## Si-for-Sn substitution in a freestanding 1T-phase SnS₂ monolayer
dielectric-dependent range-separated hybrid r2SCAN results
remark: a further charge may be stable
stable defect charge q (E_F = midgap): 0.00 e
most positive stable charge state: 2 e
q_min (stable charge states): 0.00 e

## Se on In's site in free-standing monolayer InSe
HSE06 hybrid DFT results
remark: such sites, shapes and spins missed their lab check
total spin moment, charge state +2: 1 Bohr magnetons
total spin moment, charge state +1: 0.0 Bohr magnetons
total spin moment, charge state 0: 1 Bohr magnetons
total spin moment, charge state -1: 0.0 Bohr magnetons
total spin moment, charge state -2: 1 Bohr magnetons

## gaseous AlMeBr2, name: dibromo(methyl)aluminium
B2GP-PLYP-D3(BJ)//ωB97X-D3(BJ) results
vertical IP: 10.52 eV
adiabatic ionization energy: 9.99 eV

## gas-phase dissociative electron attachment e⁻ + PH2(vinyl) → PH(vinyl) + H⁻
ωB97M-V//ωB97X-D3(BJ) results
remark: not checked against measurements
thermochemical onset at 0 K: 2.48 eV

## InGaZnO₄ quenched into the amorphous state at 270 K ps⁻¹, O atom (bonded to 4 Zn; 3.07 Å from the defect) at interstitial H (charge -1; as H on metal; nearest metals Zn at 1.6 Å, Zn at 2.0 Å, In at 2.7 Å, Ga at 2.8 Å and Zn at 3.1 Å)
r2SCAN meta-GGA results
remark: not checked against measurements; a learned potential made the glass; usually not the lowest form at this charge; includes a lasting rearrangement of the glass; without the cell's charged background, about 0.2 eV higher per unit of positive charge; with the core hole its sign may differ
O 1s binding energy shift without final-state effects, relative to the O average in the defect-free film: -0.16 eV
initial-state O 1s core-level binding energy shift relative to the same atom in the defect-free structure: 0.12 eV

## amorphous 2:3:1 indium-gallium-zinc oxide, O atom (bonded to 2 In and 1 Zn at 1.86 to 2.14 Å), sample 2, generated by quenching, no defect introduced
HSE06 on r2SCAN geometries results
remark: such values missed their lab check; a learned potential made the glass
C_Q(¹⁷O): 3.69 MHz

## α-quartz SiO₂ (P3₂21, #154), Cu at an interstitial site paired with a substitutional C impurity at the Si site, charge +1, C2 symmetry, local vibrational mode: the 2nd highest of 4, in a phonon gap
RPBE at r2SCAN's lattice results
remark: its lab check passed, but had no case like this; the structure may be metastable in r2SCAN
harmonic vibrational frequency: 927 cm⁻¹

## Σ33 (225)[1-10] STGB in CsCl-type NiAl
DFT (PBEsol) results
remark: not checked against measurements; a lower structure may exist; may depend on the cell's size
E_GB: 0.956 J m⁻²

## an isolated pair of neutral Zn and Au atoms, lowest electronic state found, spin-unrestricted
scalar-relativistic r2SCAN results
⟨S²⟩ at 0.35 Å: 3.75
⟨S²⟩ at 0.4 Å: 3.75
⟨S²⟩ at 0.45 Å: 3.75
⟨S²⟩ at 0.5 Å: 0.76
⟨S²⟩ at 0.6 Å: 0.76
⟨S²⟩ at 0.7 Å: 0.76

## OSG (SiCOH) with two methyl groups per three Si atoms (modeled as Si₂₇C₁₈O₄₅H₅₄), reaction Si-O + CH3OH → Si-OCH3 + H-O of one molecule with one Si-O bond, a single typical 1.62 Å bond between the attacked Si (bound to 4 O) and the leaving O (bound to 2 Si, bond angle 139°)
PBE0-D3(BJ) on r2SCAN+rVV10 geometries results
remark: not checked against measurements; the glass is a bond-switching model
ΔE(free molecule + empty glass → pre-reaction complex): -0.49 eV

## the reaction Si(CH3)3(OH)* → Si(CH3)2(OH)* + CH3* on Mo(110)
r2SCAN+rVV10//rev-vdW-DF2 results
remark: the same calculation in rev-vdW-DF2 missed its lab check; the saddle is mainly another motion than the bond's breaking
activation barrier relative to the adsorbed reactant: 0.66 eV
TS energy vs. gas-phase reactant: -0.50 eV

## an O vacancy in amorphous Ga-Zn oxide (Ga:Zn = 1:5), 150-atom sample no. 6
HSE06 (relaxed in HSE06) + transition-state theory with r2SCAN prefactors results
remark: a learned potential made the glass; not checked against measurements; corrected for the glass's own relaxation
E_a of defect diffusion in charge state +2, 100–400 °C: 1.26 eV
log10 of the diffusion prefactor in cm²/s (charge +2, 100 to 400 °C): -1.6

## a-Si₃N₄ with 4.3 NH₂/nm² and 4.3 NH/nm², O atom (bonded to 2 O) of intact adsorbed O3, θ = 0.86 nm⁻²
PBEsol ΔSCF on r2SCAN+rVV10 geometries results
remark: not checked against measurements; one small patch, and a learned potential made the glass; the surface is metastable, as it has a lower form; at best metastable, as a reacted form is lower; less sure, as electrons probably drifted into a level that the hole pulls down
core-level O 1s binding-energy shift (relative to O bonded to 2 O in gaseous O3): -9.40 eV

## splitting of COOH* into CO* + OH* on the mixed nitrogen/titanium-terminated TiN(100) surface
RPBE//rev-vdW-DF2 results
remark: not checked against measurements
reaction energy with each species adsorbed separately: -0.51 eV

## Ru(acac)3 adsorbed on amorphous Al2O3 with 7.2 OH per nm², molecular adsorption, coverage 0.45 nm⁻²
RPBE-D3//r2SCAN+rVV10 results
remark: not checked against measurements; partly dissociated, with a bond stretched by over 18%; one small patch, and a learned potential made the glass; the surface is metastable, as it has a lower form; a bond of the surface opens
adsorption energy (negative if bound): -1.77 eV

## wurtzite GaN (P6₃mc, #186), Ga vacancy paired with a substitutional Fe impurity at the Ga site, charge -3, spin 5/2, about C1 symmetry, nucleus: Ga with 4 N at 1.85 to 1.99 Å, 3.14 Å from the atom with the most spin
HSE06 hybrid DFT results
remark: the isotropic part lacks core polarization
isotropic hf interaction constant a of ⁶⁹Ga: 19.1 MHz
anisotropic part (A∥ − a_iso)/2 of the ⁶⁹Ga hyperfine interaction: 1.57 MHz